DFT results

When Cu2ZnGeTe2S2 [C2] is calculated with HSE, the calculated energy gap is 1.10 eV.
When Cs₂NpO₄ [I4/mmm, no. 139] is calculated with r2SCAN+U, the net magnetization is 0.00 μB per atom.
We ran the study of a defect (r2SCAN, against HSE06's band edges) on Fe(Sn) in BeZnSn₂As₄ [I-4, no. 82] and found that its formation energy of the defect with the Fermi level at mid-gap, under growth conditions that favour it is 0.86 eV and its E_form (lowest-energy defect site, midgap EF, growth conditions favouring the defect) is 0.86 eV.
When PbSb2O6-type SrSb2O6 [P-31m] is calculated with HSE, the calculated direct band gap is 5.13 eV, the calculated density is 5.43 g/cm³ and the energy relative to competing phases is -127 meV atom⁻¹.
When MgZnSn [F-43m, no. 216] is calculated with r²SCAN, the calculated density is 5.34 g/cm³, the energy relative to competing phases is 23 meV atom⁻¹, the cohesive energy per atom is 2.27 eV atom⁻¹ and the electronic DOS g(EF) is 0.19 per eV per atom.
We ran r²SCAN on the (151) face of YGeSi [Cmcm, no. 63] and found that its surface energy is 0.90 J m-2.
When anti-ThCr2Si2-type Gd₂BiO₂ is calculated with r²SCAN, the cell volume per atom is 20.9 Å³/atom.
When Na₃AgS₂ [Ibam, no. 72] is calculated with r²SCAN, the enthalpy of formation is -1.03 eV atom⁻¹.
When Ag2HgGeSe4 [I-42m] is calculated with HSE, the calculated direct band gap is 0.51 eV.
When Ra₃LaO₄ [C2/m, no. 12] is calculated with r²SCAN, the calculated density is 8.50 g/cm³, the energy relative to competing phases is 77 meV atom⁻¹, the cohesive energy per atom is 5.12 eV atom⁻¹ and the electronic DOS g(EF) is 0.25 per eV per atom.
When Nd₅Pd₂Bi [I4/mcm, no. 140] is calculated with r²SCAN (remark: with spin-orbit coupling), the energy relative to competing phases is 31 meV atom⁻¹.
When La₂GaN [C2/m, no. 12] (spin polarisation off) is calculated with r²SCAN, the calculated density is 6.55 g/cm³, the cohesive energy per atom is 4.90 eV atom⁻¹ and the electronic DOS g(EF) is 0.597 per eV per atom.